Calculated properties

Na2ScCoF7 (C2/m) | r2SCAN | net spin moment: 0.0 Bohr magnetons per atom
Na6Fe2O5 (P42/mnm) | r2SCAN | net spin moment: 0.0 Bohr magnetons per atom
layered perovskite Sr2RuO4 (I4/mmm), -1.6% equibiaxial strain in (001) | PBE | net spin moment: 0.0 Bohr magnetons per atom
Li2MnF6 (P-31c) | PBE+U | net spin moment: 0.3 Bohr magnetons per atom